Computed values

| Compound | Space group | experiment | Theory | Remark | Result |
|---|---|---|---|---|---|
| tetragonal ScPO₄(100)/TiO₂(110) [P4₂/mnm] heterojunction | - | - | r2SCAN+rVV10 with HSE06 band edges | - | valence band offset of the film with respect to the substrate -1.47 eV; conduction band offset of the film with respect to the substrate 1.86 eV |
| 1L WSi₂N₄/NiSi₂(110) | - | - | r2SCAN+rVV10 with HSE06 band edges | this method failed a lab check: a barrier's change between two contacts, against spectra | Schottky barrier height for electrons 1.56 eV; Schottky barrier height for holes 1.13 eV |
| Ta4GaC3 | P63/mmc | - | r2SCAN | - | compression modulus 254 GPa |
| 1L SnSe₂/Mg(0001) | - | - | r2SCAN+rVV10 | the sheet didn't stay whole | unrelaxed work of adhesion 6.66 J/m^2; equilibrium interlayer distance deq 0.962 Å; WF of the contact 3.89 eV; VL shift on addition of the two-dimensional layer 0.880 eV |
| cubic Nb₃Pt(100)/cubic ScB₁₂(100) stack | - | - | r2SCAN+rVV10 | - | interfacial work of separation 5.46 J/m^2; smallest cross-interface atomic separation 2.15 Å; work function difference (film minus the substrate) -0.656 eV |
| layered antiperovskite Na₄OI₂(001)/cubic InSb(100) heterojunction | - | - | r2SCAN+rVV10 with HSE06 band edges | - | valence band offset of the film with respect to the substrate -1.82 eV; conduction band offset of the film with respect to the substrate 1.82 eV |
| tetragonal Si₃Ge(112) [diamond structure (110)] with a hexagonal Hf(0001) overlayer | - | - | r2SCAN+rVV10 with HSE06 band edges | this method failed a lab check: a barrier's change between two metals on one substrate | Schottky barrier height for electrons 0.337 eV; Schottky barrier height for holes 0.488 eV |
| P213 FeSi(110) on Imma MgB7(011) | - | - | r2SCAN+rVV10 with HSE06 band edges | - | valence band offset of the film with respect to the substrate 0.323 eV; conduction band offset of the film with respect to the substrate -0.375 eV |
| InAs₀.₈₇₅P₀.₁₂₅/InAs₀.₁₂₅P₀.₈₇₅ heterojunction, strained to InP (001) | - | - | HSE06 + SOC | - | conduction band offset of the second layer with respect to the first layer 0.349 eV; valence band offset of the first layer with respect to the second layer 0.438 eV; calculated band gap of the first layer 0.447 eV; calculated band gap of the second layer 1.23 eV |
| Fm-3m Au(111) on F-43m SiC(110) | - | Au on SiC (4H): Schottky barrier for electrons = 1.8 eV ((0001) face, as deposited, C-V), Schottky barrier for holes = 1.35 eV (1.2e+16 carriers per cm³, 300 K, p-type, I-V) | r2SCAN+rVV10 with HSE06 band edges | this method failed a lab check: a barrier's change between two metals on one substrate | Schottky barrier height for electrons 0.594 eV; Schottky barrier height for holes 1.63 eV |
| cubic PbTe(100) with a hexagonal NbN(101̄0) overlayer | - | - | r2SCAN+rVV10 with HSE06 band edges | this method failed a lab check: a barrier's change between two metals on one substrate | Schottky barrier height for holes -0.0810 eV |
| cubic Pd₁₃Te₃(100)/bcc W(100) stack, coincidence cell 2 | - | - | r2SCAN+rVV10 | - | interfacial work of separation 5.15 J/m^2; smallest cross-interface atomic separation 2.65 Å; work function difference (film minus the substrate) 0.244 eV |